{"formula": "GeSi3O8", "sg": "Cmmm", "case": "+3% biaxial strain in the (001) plane", "xc": "PBEsol", "distance from Si to its farthest first-shell neighbor [Å]": 1.927, "strain perpendicular to the (001) plane [%]": -1.453}
{"formula": "nickel monosilicide (NiSi)", "sg": "Pmmn", "case": "under uniaxial strain of +1.5% in the [010] direction", "xc": "PBEsol", "distance from Si to its farthest first-shell neighbor [Å]": 2.372}
{"formula": "ordered NiGe0.5Si0.5", "sg": "Pmn2_1", "case": "biaxially strained by +3% in the (001) plane", "xc": "PBEsol", "distance from Si to its farthest first-shell neighbor [Å]": 2.406, "strain perpendicular to the (001) plane [%]": -3.447}
{"formula": "NbW2MoSi8", "sg": "Cmmm", "case": "biaxially strained by +1.5% in the (100) plane", "xc": "r2SCAN", "distance from Si to its farthest first-shell neighbor [Å]": 2.696, "strain perpendicular to the (100) plane [%]": -0.475}
{"formula": "LaTi3Si4", "sg": "Pm", "case": "biaxially strained by -2.4% in the (010) plane", "xc": "r2SCAN", "distance from Si to its farthest first-shell neighbor [Å]": 3.144, "strain perpendicular to the (010) plane [%]": 1.767}
{"formula": "FeB-type titanium monosilicide", "xc": "PBE", "distance from Si to its farthest first-shell neighbor [Å]": 2.773}
{"formula": "ordered NbTi3Si3.5Ge0.5", "sg": "Pmmm", "case": "under 4 GPa pressure", "xc": "r2SCAN", "distance from Si to its farthest first-shell neighbor [Å]": 2.924, "volume change [%]": -3.025}
{"formula": "TiV2NbSi8", "sg": "Pmm2", "case": "-1% biaxial strain in the (001) plane", "xc": "r2SCAN", "distance from Si to its farthest first-shell neighbor [Å]": 3.018, "strain perpendicular to the (001) plane [%]": 0.882}
{"formula": "SiO2", "sg": "Fddd", "case": "+1% biaxial strain in the (001) plane", "xc": "PBEsol", "distance from Si to its farthest first-shell neighbor [Å]": 1.628, "strain perpendicular to the (001) plane [%]": -1.183}
{"formula": "ordered Sn0.5Si0.5O2", "sg": "P2_1", "case": "biaxially strained by +3% in the (001) plane", "xc": "PBEsol", "distance from Si to its farthest first-shell neighbor [Å]": 1.641, "strain perpendicular to the (001) plane [%]": -1.658}
{"formula": "PtNiSi2", "sg": "Pmn2_1", "case": "biaxially strained by -2.4% in the (001) plane", "xc": "LDA", "distance from Si to its farthest first-shell neighbor [Å]": 2.669, "strain perpendicular to the (001) plane [%]": 2.738}
{"formula": "ordered Hf0.5Zr0.5TaSi2", "sg": "Pmm2", "case": "biaxially strained by +1% in the (001) plane", "xc": "r2SCAN", "distance from Si to its farthest first-shell neighbor [Å]": 3.072, "strain perpendicular to the (001) plane [%]": -1.310}
{"formula": "ordered CoNiGe0.5Si1.5", "sg": "Pm", "case": "biaxially strained by +0.8% in the (001) plane", "xc": "PBE", "distance from Si to its farthest first-shell neighbor [Å]": 2.712, "strain perpendicular to the (001) plane [%]": -0.749}
{"formula": "W2MoGe3Si3", "sg": "Cm", "case": "biaxially strained by -1.5% in the (001) plane", "xc": "PBE", "distance from Si to its farthest first-shell neighbor [Å]": 2.725, "strain perpendicular to the (001) plane [%]": 0.606}
{"formula": "ordered PdNiGe0.5Si1.5", "sg": "Pm", "case": "biaxially strained by -3.6% in the (010) plane", "xc": "PBE", "distance from Si to its farthest first-shell neighbor [Å]": 2.797, "strain perpendicular to the (010) plane [%]": 5.512}
{"formula": "GeSi2N4", "sg": "P2_1/m", "case": "biaxially strained by -1% in the (010) plane", "xc": "PBEsol", "distance from Si to its farthest first-shell neighbor [Å]": 1.749}
{"formula": "ordered CoNiSi0.75Ge0.25", "sg": "Pm", "case": "under uniaxial strain of -2% in the [010] direction", "xc": "PBE", "distance from Si to its farthest first-shell neighbor [Å]": 2.815, "average Poisson strain [%]": 0.793}
{"formula": "ordered Sn0.2Si0.3Ge0.5", "sg": "Imm2", "case": "under uniaxial strain of +3% in the [010] direction", "xc": "r2SCAN", "distance from Si to its farthest first-shell neighbor [Å]": 2.446, "average Poisson strain [%]": -0.594}
{"formula": "Si2GeO6", "sg": "C222", "xc": "PBE", "distance from Si to its farthest first-shell neighbor [Å]": 1.627}
{"formula": "MoGeSi", "sg": "Cmmm", "xc": "PBE", "distance from Si to its farthest first-shell neighbor [Å]": 2.741}
{"formula": "Ge3Si5", "sg": "Cm", "case": "+1.5% biaxial strain in the (100) plane", "xc": "r2SCAN", "distance from Si to its farthest first-shell neighbor [Å]": 2.479, "strain perpendicular to the (100) plane [%]": -0.791}
{"formula": "ordered Hf0.25Ti0.75Si", "sg": "Pmmm", "case": "under uniaxial strain of +2% in the [010] direction", "xc": "PBEsol", "distance from Si to its farthest first-shell neighbor [Å]": 2.921, "average Poisson strain [%]": -0.596}
{"formula": "Zr2WTiSi4", "sg": "Pm", "case": "under uniaxial strain of -1.6% in the [100] direction", "xc": "r2SCAN", "distance from Si to its farthest first-shell neighbor [Å]": 2.820, "average Poisson strain [%]": 0.438}
{"formula": "ordered Zr0.5Ti0.5Si2", "sg": "C2/m", "case": "biaxially strained by -1% in the (010) plane", "xc": "r2SCAN", "distance from Si to its farthest first-shell neighbor [Å]": 2.888, "strain perpendicular to the (010) plane [%]": 0.653}
{"formula": "ordered Li2Si0.5Ge0.5O3", "sg": "Cm", "case": "under uniaxial strain of +1.2% in the [001] direction", "xc": "PBEsol", "distance from Si to its farthest first-shell neighbor [Å]": 1.701, "average Poisson strain [%]": -0.306}
{"formula": "ScInSi2O7", "sg": "C2", "case": "biaxially strained by -1% in the (010) plane", "xc": "PBEsol", "distance from Si to its farthest first-shell neighbor [Å]": 1.645, "strain perpendicular to the (010) plane [%]": 1.146}
{"formula": "ordered Hf0.25Ti0.75Si0.5Ge0.5", "sg": "Pm", "case": "under 6 GPa pressure", "xc": "PBEsol", "distance from Si to its farthest first-shell neighbor [Å]": 2.877, "volume change [%]": -3.704}
{"formula": "ordered Sn0.875Si0.125", "sg": "Cm", "case": "biaxially strained by +1.5% in the (001) plane", "xc": "PBEsol", "distance from Si to its farthest first-shell neighbor [Å]": 2.699, "strain perpendicular to the (001) plane [%]": -1.220}
{"formula": "Ti3NiSi4", "sg": "Pm", "case": "biaxially strained by -1.5% in the (100) plane", "xc": "PBEsol", "distance from Si to its farthest first-shell neighbor [Å]": 2.882, "strain perpendicular to the (100) plane [%]": 0.970}
{"formula": "SnSi2CGe2", "sg": "Cm", "case": "biaxially strained by +1.2% in the (001) plane", "xc": "r2SCAN", "distance from Si to its farthest first-shell neighbor [Å]": 2.093, "strain perpendicular to the (001) plane [%]": -0.732}
{"formula": "Ge11Si", "sg": "Cm", "case": "biaxially strained by +1% in the (010) plane", "xc": "PBEsol", "distance from Si to its farthest first-shell neighbor [Å]": 2.436, "strain perpendicular to the (010) plane [%]": -0.430}
{"formula": "Ge2SiC", "sg": "Pmm2", "case": "under 5 GPa pressure", "xc": "PBEsol", "distance from Si to its farthest first-shell neighbor [Å]": 2.311, "volume change [%]": -4.266}